r²SCAN predicts that Pt on Si's site in zinc-blende GeSi (F-43m) (ordered model, neutral) (remark: rough, as its electronic state depends on the k-points) has a distance from Pt to Ge (the nearest Ge) of 2.39 Å and a distance from Pt to Ge (the 2nd to 4th nearest Ge) of 2.41 Å.
r²SCAN+rVV10//rev-vdW-DF2 predicts that Al(CH3)ClF(ads) → Al(CH3)F(ads) + Cl(ads) on Al-terminated Al3Ti(110) (remark: the same calculation in rev-vdW-DF2 missed its lab check) has an activation barrier from the adsorbed reactant of 0.27 eV and an energy of the transition state relative to the gas-phase reactant of -1.72 eV.
r²SCAN+rVV10 gives Mg/Hf co-substituted wurtzite GaN with cation-site fractions of 8.33% Mg and 8.33% Hf (zero stress, single Ga40Mg4Hf4N48 SQS, lowest-energy unconstrained switching path found, 48 f.u. reversed) a volume per cation site (at the transition state) of 23.96 Å³, a c/a ratio (at the transition state) of 1.623 and a calculated band gap (at the transition state) of 2.06 eV.
ωB97M-V//r²SCAN+rVV10 gives the reaction Ge2H6(g) + H* → GeH3* + GeH4(g) (exchange with a surface group; the molecule's Ge atom gives one of its own H atoms to the leaving group, and takes the surface's) at a surface Ge atom on H-terminated Ge(001)-(2×1) (A = 2.56 nm² per surface cell) (remark: not checked against measurements) an activation barrier (from the adsorbed state) of 1.84 eV, a transition-state energy (relative to the separated reactants) of 1.32 eV, a reverse barrier (from the adsorbed products) of 1.91 eV and an overall barrier (largest rise from any state to a later one, desorption included) of 1.84 eV.
r²SCAN+rVV10 predicts that a fluorine interstitial (F_i) in tellurium-I has a Bader charge of the F atom (defect charge +1) of -0.76 e and a Bader charge of the F atom (defect charge -1) of -0.80 e.
r²SCAN gives V_O near the a-HfO2/a-InGaZnO4 interface (1.1 Å into the amorphous HfO2 from interface 1, total charge +2, reaction: H in the O vacancy + H on a nearby anion → the vacancy + H2) (remark: one path at one site in one model; only H's modes are counted; not checked against measurements) a zero-point correction to the forward barrier (with hydrogen) of -0.089 eV, a zero-point correction to the forward barrier (with deuterium) of -0.063 eV, a zero-point correction to the reverse barrier (with hydrogen) of -0.050 eV, a zero-point correction to the reverse barrier (with deuterium) of -0.036 eV, a zero-point correction to the reaction energy (with hydrogen) of -0.039 eV and a zero-point correction to the reaction energy (with deuterium) of -0.027 eV.
PBE0-D3(BJ)//ωB97X-D3(BJ) gives gaseous GaCl(OiPr) (name: chloro(isopropoxo)gallium) (remark: not checked against measurements) a vertical ionization energy of 8.45 eV, a vertical electron affinity of 1.81 eV, an adiabatic electron affinity of 2.60 eV and an anion vertical detachment energy of 3.21 eV.
B3LYP-D4/C-PCM predicts that the first intermediate in the aqueous cleavage of the Si-N bond of Si(NHSiH3)2(NH2)-NH2 (a cluster model of silicon nitride) by water (helped by H2PO4⁻) (3 further explicit waters, etchant at 1 mol/L, associative path; at this point: adduct) has a Si-N distance (bond to the leaving group) of 2.060 Å, a Si-O distance (new bond) of 1.775 Å and an angle between the new bond and the bond to the leaving group of 176 degrees.
HSE06 (partly with r²SCAN force constants) + T-matrix and Boltzmann transport predicts that a hydrogen interstitial (H_i) in zinc blende boron nitride (charge state -1, free-carrier scattering neglected) (remark: the same calculation in r2SCAN missed its lab check on dopants that give free carriers; the defect's scattering is probably a little low) has a threshold defect concentration (lowering the lattice thermal conductivity at 300 K by 10%) of 6.7e+18 cm⁻³ and a threshold defect concentration (lowering the lattice thermal conductivity at 300 K by 50%) of 1.1e+20 cm⁻³.
a mean-field microkinetic model on r²SCAN+rVV10//rev-vdW-DF2 (worse than guessing on published processes) predicts that thermal ALD of MoSi2 on the Si-terminated (112) face of MoSi2 in its tetragonal structure (MoF5 pulse then SiH3N(CH3)2 pulse) (doses: 10 Pa for 2 s then 100 Pa for 10 s, with 5 s purges) (remark: this model missed its lab check; growth from the precursor alone may be false; saturation is unsure, as dense layers rebuild the surface; self-limited growth; the amount may depend on the film's assumed reach; growth that counts as self-limited may still rise with the dose) has a net Mo growth per cycle (400 °C) of 6.4 atoms/nm² and a net Si growth per cycle (400 °C) of 13 atoms/nm².
transition-state theory on r²SCAN+rVV10 predicts that MoOCl4 adsorbed on a full inhibitor layer of bis(dimethylamino)dimethylsilane (bound by SiMe2(NMe2)2 → SiC4H12N* + C2H6N*; 1.1 per nm²) on bare TiN(100) (1.78 nm² cell, gas at 10 Pa) (remark: not checked against measurements; with estimated vibrations) has a log10 of the equilibrium fractional coverage by the intact molecule, ignoring reactions (400 °C) of 0.0.
r²SCAN+rVV10 predicts that the layered hexagonal polymorph of AlN with its layers kept planar (ε_xx = ε_yy = +2% referred to the wurtzite phase's (0001) plane) (remark: not checked against measurements) has an energy relative to the wurtzite film of 282.4 meV per formula unit.
LDA predicts that monoclinic (P21/c) ZrO2 with Er on 6.25% of the cation sites and compensating vacancies on 1.56% of the O sites (stress-free, one quasi-random Zr30Er2O63 cell) has a mean static permittivity (at fixed strain) of 19.0, a lowest principal static permittivity (at fixed strain) of 16.0, a middle principal static permittivity (at fixed strain) of 19.6 and a highest principal static permittivity (at fixed strain) of 21.4.
transition-state theory on rev-vdW-DF2//r²SCAN+rVV10 gives pentakis(dimethylamido)tantalum adsorbed on a full inhibitor layer of (dimethylamino)trimethylsilane (bound by SiMe3(NMe2) → SiC5H14N* + ½ H2; 2.0 per nm²), less one molecule per cell, on clean (110) surface of tungsten (A = 1.48 nm² per cell) (remark: not checked against measurements; its electronic state is in doubt; with estimated vibrations) a Arrhenius activation energy of molecular desorption (250 °C) of 1.02 eV, a log10 of the rate constant of molecular desorption in s⁻¹ (150 °C) of 7.4, a log10 of the rate constant of molecular desorption in s⁻¹ (250 °C) of 9.8 and a log10 of the rate constant of molecular desorption in s⁻¹ (350 °C) of 11.3.
PBEsol gives w-Al0.67Sc0.33N:Gd with Gd at 2.08% of cation sites (fully relaxed Al31Sc16GdN48 supercell, one special quasi-random structure) (remark: the same calculation in r2SCAN+rVV10 missed its lab check) an electromechanical coupling kt² of 24.3 %.
ωB97M-V without VV10//ωB97X-D3(BJ) predicts that gaseous SiCl(NHMe) (name: chloro(methylamido)silicon) has a dipole moment of 2.90 D.
r²SCAN ΔSCF on r²SCAN+rVV10 geometries predicts that a C atom (bonded to 2 H, C and Ga; one of 3 alike) of intact adsorbed GaEt3 on amorphous HfO2 with 6.7 OH per nm² (coverage 0.84 per nm²) (remark: its lab check passed, but had no case like this; one small patch, and a learned potential made the glass) has a core-level C 1s binding energy (from the vacuum level of the adsorbate-free surface, calibrated to one measured line) of 287.47 eV.
RPBE//rev-vdW-DF2 predicts that the reaction CH3CC* → CH2CC* + H* on Mo(111) has an activation barrier from the adsorbed reactant of 0.47 eV.
r²SCAN+rVV10 gives the reaction BH3(g) → BH2* + H* (dissociative adsorption; BH2 goes to the Sn atom and H to the Si atom) at the two atoms of one dimer (bare Si and bare Sn) on clean (001) surface of silicon with 2×1 periodicity (A = 2.36 nm² per surface cell) (remark: this method missed its lab check on barriers) an activation barrier (from the adsorbed state) of 0.23 eV, a transition-state energy (relative to the separated reactants) of -1.42 eV and a reverse barrier of 0.25 eV.
transition-state theory on r²SCAN+rVV10 predicts that the reaction Mo(NMe2)4 → Mo(NMe2)3* + NMe2* (Mo(NMe2)4 = tetrakis(dimethylamido)molybdenum) on clean (111) surface of copper (surface cell area 0.88 nm², p = 10 Pa) (remark: this method missed its lab check on sticking probabilities; crowded by its periodic images; the saddle may be that of another motion) has a log10 of the prefactor of the reaction from the adsorbed state in s⁻¹ (250 °C) of 13.8 and a log10 of the rate constant of the reaction from the adsorbed state in s⁻¹ (250 °C) of 8.7.
LDA predicts that perovskite SrTiO3 with 1 Sr replaced by Zn in a supercell of 4 formula units (stress-free, space group Pm, pseudocubic axes a ≤ b ≤ c, single domain at 0 K and fixed strain) (remark: the same calculation in r2SCAN+rVV10 missed its lab check; the cell is polar, so this may be a frozen ferroelectric's response; omits the quantum motion that keeps real SrTiO3 non-polar) has a mean static permittivity of 57.5, a static permittivity along a of 59.4, a static permittivity along b of 86.8 and a static permittivity along c of 26.4.
r²SCAN+rVV10 predicts that the reaction Ru(EtCp)* + H2 → RuH* + EtCpH on β-Si3N4(0001) with 6.0 OH and 6.0 NH per nm², carrying the product of O-H* + Ru(EtCp)2 → O-Ru(EtCp)* + EtCpH (A = 1.50 nm² per cell) (remark: a structure isn't fully relaxed; the slab has a lower form) has a length of the new Ru-H bond in the product of 1.55 Å.
HSE06 (relaxed in HSE06) predicts that amorphous indium gallium oxide (In:Ga = 2:1 in atomic ratio) with interstitial hydrogen (realization no. 7 of the 180-atom cell) (remark: a learned potential made the glass; not checked against measurements; the RPA puts such levels lower in energy) has a transition level below conduction band (+1/-1, between each charge's most stable site, counting only the hydride at -1) of -1.12 eV and a transition level below conduction band (+1/-1, between each charge's most stable site) of -0.99 eV.
scalar-relativistic LDA gives an isolated pair of neutral Ti and In atoms (lowest electronic state found, classical scattering by the repulsive part of the potential, by centre-of-mass energy) (remark: not checked against measurements) a momentum-transfer cross section (at 100 eV) of 4.40 Å², a momentum-transfer cross section (at 300 eV) of 2.65 Å², a momentum-transfer cross section (at 1000 eV) of 1.41 Å² and a momentum-transfer cross section (at 3000 eV) of 0.723 Å².